First-principles data

PBE0-D3(BJ) predicts that the gas-phase reaction ZrHCl3 → ZrHCl2 + Cl has a Zr-Cl distance to the leaving ligand in the reactant of 2.316 Å, a total Wiberg-Mayer bond order to the leaving ligand of 1.07, a relaxed force constant of the bond that breaks of 245 N/m, a Bader charge on the leaving ligand in the reactant of -0.60 e and an electronic dissociation energy to unrelaxed fragments of 514 kJ/mol.